DFT results

a-SiC:H with 42 at.% H (modeled as Si₄₀C₄₄H₆₀), one NH3 molecule by transition-state theory on r²SCAN on r²SCAN+rVV10 geometries (remark: not checked against measurements; the glass is a bond-switching model; uncertain by an order of magnitude or more; a real film may be far more permeable; in some cells a lower path may be missing) -> log₁₀[P/(mol m⁻¹ s⁻¹ Pa⁻¹)] for the dilute gas at 25 °C, 5-cell median -43.3, log₁₀[P/(mol m⁻¹ s⁻¹ Pa⁻¹)] for the dilute gas at 200 °C, 5-cell median -33.2, log₁₀[P/(mol m⁻¹ s⁻¹ Pa⁻¹)] for the dilute gas at 400 °C, 5-cell median -28.1
Ti-doped t-Hf₀.₅Zr₀.₅O₂ (P42/nmc, 6.25% Ti on cation sites), clamped to the polar phase's (001) plane at -1% biaxial strain, in its own lowest orientation, one quasi-random Hf15Zr15Ti2O64 cell by r2SCAN meta-GGA (remark: not checked against measurements; the tetragonal cell has distorted in this method) -> shortest edge length of the pseudo-cubic unit cell 4.980 Å, intermediate pseudocubic lattice constant 5.130 Å, max(a_pc, b_pc, c_pc) 5.212 Å
hydroxylated monoclinic HfO2(-111), with 2.3 terminal OH and 2.3 bridging OH per nm², surface Hf atom (bonded to 6 O, and to N of the adsorbate; 1.8 Å below the adsorbate-free surface's top heavy atom; one of 2 alike) beside the adsorbed product of the step O-Hf(NMe2)3* + H2O → O-Hf(NMe2)2(OH)* + HNMe2 (earlier: Hf(NMe2)4 binds at O-H and loses NMe2 as HNMe2), coverage 0.76 per nm² by r²SCAN on r²SCAN+rVV10 geometries (remark: the product may have lower forms) -> ground-state Bader charge of Hf 2.64 e, Bader charge of Hf with the core hole (hole charge included) 2.77 e, full span of initial-state Hf 4f7/2 XPS shifts within the set of like atoms (highest − lowest) 0.05 eV
Cu 6-atom cluster on α-cristobalite SiO₂(101) with 4.9 Cl per square nanometre, lowest form found, unreacted with the surface by HSE06+D3(BJ)//r²SCAN+rVV10 (remark: the same calculation in r2SCAN+rVV10 missed its lab check; rests on an intact structure that is metastable against reacting with the surface) -> ΔE of fission into supported clusters of size 4 and 2 1.87 eV
reaction Al(Cp)* → Al* + (Cp)* on Al-terminated θ-CuAl2(001) by RPBE//rev-vdW-DF2 (remark: no saddle was found on the path) -> energy barrier of the proposed pathway from the adsorbed reactant 0.98 eV, apparent barrier along the proposed path, referenced to the gas-phase reactant 0.13 eV
gas-phase reaction Ga(SiCl3)Cl2 → GaCl2 + SiCl3 by ωB97M(2)//PBE0-D3(BJ) (remark: not checked against measurements) -> BDE_298 281.8 kJ/mol
hydroxylated wurtzite ZnO(0001), with 5.6 bridging OH per nm², Si atom (in ClH2Si; bonded to 2 H and Cl, and to O of the surface) of the adsorbed product of the step O-H* + SiH2Cl2 → O-SiH2Cl* + HCl, coverage 0.92 per nm² by r²SCAN+rVV10 (remark: the slab has an unscreened polarization field; the product may have lower forms) -> Si-H bond distance 1.49 Å, Si-Cl bond distance 2.11 Å, Si–O(surf) bond length 1.59 Å, height above the topmost non-hydrogen atom of the adsorbate-free surface 1.6 Å
hexagonal lanthana [P3̄m1, trigonal], Ru interstitial (Ruᵢ) by r²SCAN with HSE06 band edges (remark: a lower state may be missing; a further charge may be stable) -> lowest value of q among the stable charge states 0.00 e
α-gallium(III) nitride, F substituting for N (FN), charge 0 by r2SCAN meta-GGA (remark: such values missed their lab check, which had only other elements) -> defect-induced change in the 2p binding energy of one gallium atom 1.9 Å from the center of the defect (initial-state model, relative to the perfect crystal) 0.53 eV, defect-induced change in the 2p binding energy of one gallium atom 2.0 Å from the center of the defect (initial-state model, relative to the perfect crystal) 0.63 eV, defect-induced change in the 2p binding energy of one gallium atom 2.3 Å from the center of the defect (initial-state model, relative to the perfect crystal) 0.08 eV, initial-state Ga 2p BE shift vs. pristine bulk (one atom at 2.8 Å from the defect center, lower-valued of 2 distinct environments there) -0.23 eV, Ga 2p BE shift vs. defect-free bulk in the initial-state approximation (single atom 2.8 Å from the defect centre, higher-valued of 2 environments at this distance) 0.08 eV, defect-induced change in the 2p binding energy of one gallium atom 3.1 Å from the center of the defect (initial-state model, relative to the perfect crystal) 0.03 eV
a-Si₃N₄ surface bearing 4.3 NH₂ groups and 4.3 NH groups per nm², reaction N-H* + Hf(NEtMe)4 → N-Hf(NEtMe)3* + HNEtMe (Hf(NEtMe)4 = tetrakis(ethylmethylamido)hafnium) at a full inhibitor layer of acetic acid (bound by AcOH + NH2* → C2H3O2* + NH3; 4.3 per nm²), less one molecule per cell,, 1.16 nm² cell, gas at 10 Pa by transition-state theory on HSE06-D3(BJ)//r²SCAN+rVV10 (remark: not checked against measurements; crowded by its periodic images; its edge-sharing tetrahedra may be unusually reactive; one patch of a glass that a learned potential made; the slab has a lower form; with estimated vibrations) -> log₁₀ of the net reaction rate per surface site (s⁻¹) at 150 °C, side reactions ignored -8.3, log₁₀ of the net reaction rate per surface site (s⁻¹) at 250 °C, side reactions ignored -7.7, log₁₀ of the net reaction rate per surface site (s⁻¹) at 350 °C, side reactions ignored -7.3
the aqueous cleavage of the Ge-H bond of GeH(GeH3)2-H (a cluster model of germanium) by HF2⁻, 6 further explicit waters, etchant at 1 mol/L, direct path with no adduct by ωB97M-V/SMD//B3LYP-D4 (remark: this method missed its lab check; ωB97M-V's barriers for Ge and SiGe are far above those from measured etch rates) -> Gibbs free energy of activation ΔG‡ at 25 °C for the greatest climb from the reactants or any previously reached minimum 135.9 kJ/mol, lg(k/s⁻¹) per bond from Eyring theory at 25 °C and c(etchant) = 1 mol/L -11.0, per-bond log_10(k_TST/L mol⁻¹ s⁻¹) at 25 °C in the dilute limit -11.0
Li-Si co-doped wurtzite GaN with 12.5% Li and 25% Si on the cation sites, stress-free, one quasi-random Ga30Si12Li6N48 cell by r²SCAN+rVV10 (remark: this method missed its lab check) -> optical dielectric constant normal to the c-axis 4.98, high-frequency dielectric constant parallel to the c axis 5.16